Computed values

Within r2SCAN meta-GGA, N substituting for O in KTaO3 (Pm-3m) (8.33% N) is found to have a total magnetic moment per cell of 1 μB and a max. atomic spin moment ms of 0.598 μB.

Cl substituting for O in antifluorite K2O (Fm-3m) (1 in 8) was studied in DFT (PBEsol) (remark: doubtful), where its total magnetic moment per cell equals 0.109 μB and its max. atomic spin moment ms equals 0.002 μB.

Neutral Bi on the Te site (Bi(Te)) (6-fold site) in a sheet of bismuth(III) telluride (35-atom host supercell) was studied in HSE06 hybrid DFT (remark: doubtful), where its total magnetic moment per cell equals 1 μB.

Within PBEsol+D3(BJ), an Al-on-Mg substitution (Al(Mg)) (site 2 of 3) in monoclinic SnMgO2 (Pm) (1 out of 6) (remark: doubtful) is found to have a total magnetic moment per cell of 0.002 μB and a max. atomic spin moment ms of 0.000 μB.

Within PBEsol+D3, a neutral vacant Ga site (Va(Ga)) in tetragonal GaIn3P4 (P-4m2) (+1.6% biaxial strain in the (001) plane of the ordered structure, 32-atom supercell) (remark: doubtful) is found to have a total magnetic moment per cell of 0.004 μB and a max. atomic spin moment ms of 0.001 μB.

A neutral vacant P site (Va(P)) (next to 4 Al) in tetragonal Al4GaP5 (I-4) (30-atom host supercell) was studied in revPBE, where its total magnetic moment per cell equals 1 μB and its max. atomic spin moment ms equals 0.044 μB.

A Nb-on-Mo substitution (Nb(Mo)) in hexagonal Mo2K3O7I (P6_3/mmc) (1 out of 4) was studied in DFT (PBEsol), where its total magnetic moment per cell equals 1 μB and its max. atomic spin moment ms equals 0.340 μB.

A Mg-on-Al substitution (Mg(Al)) (site 1 of 3) in trigonal Al3Ga2InN6 (P3m1) (11.1% Mg doping) was studied in PBEsol+D3 (remark: doubtful: the moment doesn't fit the electron count, so bands are partly filled on this k-mesh), where its total magnetic moment per cell equals 0.749 μB and its max. atomic spin moment ms equals 0.036 μB.

A S-on-I substitution (S(I)) in tetragonal Rb2BrI (P4/mmm) (1 out of 8) was studied in DFT (PBEsol), where its total magnetic moment per cell equals 1 μB and its max. atomic spin moment ms equals 0.421 μB.

A Nb-on-Mo substitution (Nb(Mo)) in 2H-molybdenum(IV) selenide ((0001)-oriented, in-plane biaxial strain of +3.6%, 1 of 8 sites doped) was studied in DFT (PBE) (remark: doubtful), where its total magnetic moment per cell equals 0.051 μB and its max. atomic spin moment ms equals 0.009 μB.

Within DFT (PBEsol), a Ta-on-Zr substitution (Ta(Zr)) in tetragonal TiZrSr2O6 (I4/m) (1 out of 4) (remark: doubtful) is found to have a total magnetic moment per cell of 0.248 μB and a max. atomic spin moment ms of 0.040 μB.

Within DFT (PBE), a F-on-O substitution (F(O)) in orthorhombic zirconium oxide (Ccce) (6.25% F-doped, under +1.5% (110) epitaxial strain) (remark: doubtful: the moment doesn't fit the electron count, so bands are partly filled on this k-mesh) is found to have a total magnetic moment per cell of 0.643 μB and a max. atomic spin moment ms of 0.064 μB.

Within DFT-LDA, a neutral vacant Sn site (Va(Sn)) in trigonal SnSi5 (P3m1) (24-atom host supercell) (remark: doubtful) is found to have a total magnetic moment per cell of 0.000 μB.

An As-on-O substitution (As(O)) (site 1 of 2) in orthorhombic ZnMg2O3 (Immm) (6.67% As doping) was studied in r²SCAN+D4, where its total magnetic moment per cell equals 1 μB and its max. atomic spin moment ms equals 0.286 μB.

Within DFT (PBEsol), a Cd-on-In substitution (Cd(In)) in orthorhombic indium monobromide (Cmcm) (1 out of 12) (remark: doubtful) is found to have a total magnetic moment per cell of 0.000 μB and a max. atomic spin moment ms of 0.000 μB.

Neutral Al on the Co site (Al(Co)) in cobalt aluminum oxide spinel (56-atom host supercell) was studied in DFT (PBE) (remark: doubtful: the moment doesn't fit the electron count, so bands are partly filled on this k-mesh), where its total magnetic moment per cell equals 2.964 μB and its max. atomic spin moment ms equals 2.441 μB.